DFT results

## Y(BH4)Br2 (C2/c, No. 15)
G0W0 with the Bethe-Salpeter equation (from r2SCAN) results
lowest direct excitonic transition energy from G₀W₀ and the Bethe–Salpeter equation: 5.29 eV
calculated electron–hole binding energy counted in the optical gap E_opt: 1.09 eV